Sc$_6$Pt$_5$Ge (P2/m) / r²SCAN / interband ε2 (3 eV): 6.6 / interband ε2 (5 eV): 16
MnSbSe$_2$ (P2$_1$/m) / r2SCAN+rVV10 / sizes of spin moments (with spin-orbit coupling, Mn): 3.79 μB
Sc$_2$FeAl$_3$ (R$\bar{3}$m) / r²SCAN / log moment slope with log volume: 0.96 / hydrostatic bulk modulus: 97.4 GPa
Li4Be3(AsO4)3Cl (P-43n) / r²SCAN / elastic constant (C11): 104 GPa / elastic constant (C12): 47.3 GPa / elastic constant (C44): 48.4 GPa
HfCrB4 (Pbam) / r²SCAN / computed band gap: 0.00 eV
Pd$_2$Cu$_3$Au (Cmmm) / r²SCAN / absorption of a small sphere in water (400 to 700 nm): 20 μm²/μm³ / absorption of a small sphere in water (700 to 1350 nm): 4.8 μm²/μm³
C$_{18}$H$_{36}$N$_8$O$_8$S$_2$ (P$\bar{1}$) / r2SCAN+rVV10 shifted to the HSE06 gap / onset of direct absorption at 1 per μm: 4.41 eV / computed onset above band gap: 0.02 eV / onset of direct absorption at 10 per μm: 4.41 eV / direct absorption at 589 nm: 0.00 per μm / efficiency of an ideal solar cell 0.5 μm thick by direct absorption: 0.0 %
SbO2H5F6 (P-1) / r2SCAN+rVV10 / mean Bader basin volume (Sb): 8.1 Å³ / mean Bader basin volume (O): 17.2 Å³ / mean Bader basin volume (H): 1.5 Å³ / mean Bader basin volume (F): 15.2 Å³
CoPt3 (Pmm2) / r²SCAN / states at the Fermi level per eV per atom of its element (Co 3d): 1.30 / states at the Fermi level per eV per atom of its element (Pt 5d): 0.86
AgMn$_2$SnSe$_4$ (I$\bar{4}$2m) / r2SCAN+rVV10 / formation energy: -0.54 eV per atom
Zr$_2$TiPt (P4/mmm) / r²SCAN / log moment slope with log volume: 1.57 / hydrostatic bulk modulus: 130 GPa
AgAsSeS (Pm) / r²SCAN / sunlight absorbed by an opaque piece: 60 % / daylight through a 10 nm film: 36 % / width of hyperbolic range: 0.00 eV / mean interband ε2 from 800 to 2500 nm: 11
CsTl$_2$LaF$_6$ (R3) / r²SCAN / hole mass (in the ab plane): 4.5 m_e / hole mass (along c): 8.5 m_e
La$_4$Bi$_2$SbAs (P2/m) / r2SCAN+rVV10 / reflectance (450 nm): 39 % / reflectance (550 nm): 35 % / reflectance (633 nm): 34 % / reflectance (650 nm): 34 %
ScNb$_5$Mo$_6$ (Immm) / r²SCAN / volume: 16.9 Å³ per atom
Zr4AgIn (Cmmm) / r²SCAN / nearest neighbours (Ag–In): 3.09 Å / nearest neighbours (Zr–Zr): 3.09 Å
TlAgUSe$_4$ (P$\bar{1}$) / r2SCAN+rVV10 / mean Bader basin volume (Tl): 29.7 Å³ / mean Bader basin volume (Ag): 19.6 Å³ / mean Bader basin volume (U): 19.8 Å³ / mean Bader basin volume (Se): 27.6 Å³
C18H16Br2N4 (P21/c) / r2SCAN+rVV10 / electrons per atom (filled shells, C 2p): 2.8 / band centre from the valence band top (filled shells, C 2p): -5.08 eV / electrons per atom (filled shells, H 1s): 0.7 / band centre from the valence band top (filled shells, H 1s): -5.71 eV / electrons per atom (filled shells, N 2p): 3.3 / band centre from the valence band top (filled shells, N 2p): -3.74 eV
BaNb2N4 (Cc) / r2SCAN + SOC / valence spin splitting: 0.00 meV / conduction spin splitting: 20 meV
Tm$_3$Os (Pnma) / r²SCAN / permittivity at 633 nm (ε1): 3.8 / permittivity at 633 nm (ε2): 20
Hf$_3$Ti$_2$Rh$_3$ (Immm) / r²SCAN / electrons per atom (filled shells, Hf 5d): 2.9 / band centre from the Fermi level (filled shells, Hf 5d): -3.00 eV / electrons per atom (filled shells, Ti 3d): 2.9 / band centre from the Fermi level (filled shells, Ti 3d): -1.41 eV / electrons per atom (filled shells, Rh 4d): 8.3 / band centre from the Fermi level (filled shells, Rh 4d): -3.48 eV
Cu5ZnGa2 (I4/mmm) / r²SCAN / electrons per atom (filled shells, Ga 4p): 2.9 / band centre from the Fermi level (filled shells, Ga 4p): -4.17 eV
C$_4$H$_6$N$_2$O$_6$ (P$\bar{1}$) / r2SCAN+rVV10 / energy above hull: 121 meV/atom / cohesive energy: 4.78 eV/atom / density: 1.90 g/cm³
Cs$_2$PbBrCl$_3$ (I4mm) / HSE / computed least direct gap: 3.26 eV / computed band gap with spin-orbit coupling: 2.34 eV / computed least direct gap with spin-orbit coupling: 2.34 eV